Calculated properties

TaTiSi2 [#6] was studied in r2SCAN, where its lattice parameter a equals 4.526 angstrom, its b-axis lattice constant equals 7.501 angstrom, its lattice parameter c equals 7.117 angstrom, its density equals 7.834 g/cm³, its average nearest-neighbour interatomic distance equals 2.571 angstrom and its β (conventional cell) equals 90.01 °.
Within r2SCAN, W2Zr2C3 [#160] (+1% biaxial strain in the (0001) plane) is found to have a lattice parameter a of 3.197 angstrom, a lattice parameter c of 30.46 angstrom, a density of 10.83 g/cm³, an average nearest-neighbour interatomic distance of 2.201 angstrom, a shortest W–X distance (X in the first shell) of 2.115 angstrom and a distance from tungsten to the furthest atom in its first coordination sphere of 2.143 angstrom.
In the lab, GaCuTe2 (I-42d) shows a = 6.013, c = 11.93 Å (chalcopyrite, 298 K) and a density of 5.99 g/cm³ (chalcopyrite). Within PBEsol, chalcopyrite GaCuTe2 [#122] is found to have a lattice parameter a of 5.988 angstrom, a lattice parameter c of 11.96 angstrom, a density of 6.018 g/cm³ and an average nearest-neighbour interatomic distance of 2.567 angstrom.
Within PBE, ordered Ta0.5Nb0.5 [#129] (-1% biaxial strain in the (001) plane) is found to have a lattice parameter a of 3.280 angstrom, a lattice parameter c of 13.43 angstrom, a density of 12.59 g/cm³, an average nearest-neighbour interatomic distance of 2.860 angstrom, a shortest Ta–X distance (X in the first shell) of 2.861 angstrom and a distance from tantalum to the furthest atom in its first coordination sphere of 2.870 angstrom.
ordered In0.5Ga0.5Sb [#156] (+1.5% uniaxial strain along [1-100]) was studied in PBE, where its lattice parameter a equals 4.579 angstrom, its lattice parameter c equals 7.459 angstrom, its density equals 5.301 g/cm³, its average nearest-neighbour interatomic distance equals 2.748 angstrom, its shortest In–X distance (X in the first shell) equals 2.827 angstrom and its distance from indium to the furthest atom in its first coordination sphere equals 2.874 angstrom.
In the lab, unstrained NbO2 (tetragonal, I41/a) shows a density of 5.9 g/cm³ (theoretical density). NbO2 [I41/a] (-1.6% uniaxial strain along [001]) was studied in r2SCAN, where its lattice parameter a equals 9.739 angstrom, its lattice parameter c equals 5.896 angstrom, its density equals 5.934 g/cm³, its average nearest-neighbour interatomic distance equals 1.955 angstrom, its shortest O–X distance (X in the first shell) equals 1.928 angstrom and its distance from oxygen to the furthest atom in its first coordination sphere equals 2.165 angstrom.
Within PBEsol, Ti2ZrPb3O9 [#99] (-3% biaxial strain in the (001) plane) is found to have a lattice parameter a of 3.835 angstrom, a lattice parameter c of 13.67 angstrom, a density of 7.870 g/cm³, an average nearest-neighbour interatomic distance of 2.019 angstrom, a shortest Pb–X distance (X in the first shell) of 2.466 angstrom and a distance from lead to the furthest atom in its first coordination sphere of 2.792 angstrom.
Within PBE+D3(BJ), ordered MoSSe0.5Te0.5 [#156] is found to have a lattice parameter a of 3.264 angstrom, a lattice parameter c of 12.57 angstrom, a density of 6.621 g/cm³, an average nearest-neighbour interatomic distance of 2.480 angstrom, a shortest Mo–X distance (X in the first shell) of 2.404 angstrom and a distance from molybdenum to the furthest atom in its first coordination sphere of 2.707 angstrom.